Within TPSS, PtCo₂Mo [I4/mmm] (under an applied pressure of 7.5 GPa) is found to have a near-Fermi-level density of states (DOS, window half-width ≈ 0.4 eV) of 1.044 states/eV per atom and a maximum local spin moment of 1.078 Bohr magnetons. Within rVV10, delta-Sb₂Te (uniaxial strain ε = -3% along [112̄0]) is found to have a near-Fermi-level density of states (DOS, window half-width ≈ 0.2 eV) of 0.081 states/eV per atom, an energy relative to the unstrained structure of 4.708 meV atom⁻¹ and a uniaxial stress (tension positive) of -1.402 GPa. Within DFT-LDA, Ga₄ZnAu₃Sr₂ [P4̄m2] is found to have a near-Fermi-level density of states (DOS, window half-width ≈ 0.2 eV) of 0.444 states/eV per atom. Within DFT (PBEsol), CoMoIrRh [Pmmm] is found to have a compression modulus of 318 GPa. Cu₃Y₃CdMg₂ [Amm2] ((001) in-plane biaxial strain of -2.25%) was studied in HISS, where its calculated band gap equals 0.00 eV. Within r2SCAN meta-GGA, Sn₂Ga₅ [C2/m] is found to have a near-Fermi-level density of states (DOS, window half-width ≈ 0.2 eV) of 0.379 states/eV per atom. Within HSE06 hybrid DFT, Sc3AlN4 [R-3m] is found to have a calculated band gap of 1.25 eV. Within r2SCAN meta-GGA, UPAs [P4/nmm] is found to have a magnetic moment of 0.58 Bohr magnetons per atom. Zn₃CdO₄ [R3̄m] ((0001) in-plane biaxial strain of -2%) was studied in HSE06 hybrid DFT, where its strong-absorption onset (α = 10 μm⁻¹) equals 3.737 eV, its spectral reflectance at 589 nm equals 13.60 %, its refractive index at 589 nm equals 2.168, its extinction coefficient at 589 nm equals 0.001, its refractive index at 193 nm equals 2.125 and its extinction coefficient at 193 nm equals 0.698. InPt₂Cr [P4/mmm] ((001) in-plane biaxial strain of +2.4%, no out-of-plane cell relaxation) was studied in HSE06 hybrid DFT, where its calculated band gap equals 0.00 eV. Within PET-OMAD-S (machine-learned potential), Zn₅PbS₅Se [P3m1] is found to have a cell volume per atom of 21.7 Å³/atom. Within r2SCAN+D3(BJ), TeO₂Cl₂ [P4/mmm] is found to have an optical transition energy (median) of 8.087 eV.